Simulation summary

## interstitial H near the interface of amorphous HfO2 on amorphous Al2O3, 1.0 Å into the amorphous Al2O3 from interface 1, bonded to 1 O at charge +1, bonded to 1 Al + 1 Hf at charge -1
HISS results
remark: one site in one model; shallow levels aren't counted
stable charge with the Fermi level at the VBM of amorphous HfO2: 1 e
stable charge with the Fermi level at the CBM of amorphous HfO2: -1 e

## O vacancy with added H near the amorphous HfO2/amorphous SiO2 interface (model 2), 1.0 Å from interface 1 on the amorphous HfO2 side
TASK results
remark: one site in one model; shallow levels aren't counted; the passivant doesn't stay bonded at the defect; a nearby site is lower; a lower state of another sort isn't counted; its depth differs with its charge
stable charge with the Fermi level at the VBM of amorphous HfO2: 3 e
stable charge with the Fermi level at the CBM of amorphous HfO2: 1 e